GaAl3P3Sb (space group Cm), at 1 GPa | r2SCAN | average volume per atom: 22.2 Å3/atom
ordered Mg0.5Zn0.5Se (space group R3m), -1.2% equibiaxial strain in (0001) | PBEsol | average volume per atom: 23.8 Å3/atom
Ba1 Ir2 Sb2 (space group I4/mmm) | TM | average volume per atom: 24.1 Å3/atom
SrS3 (space group Aea2) | SOGGA | average volume per atom: 23.6 Å3/atom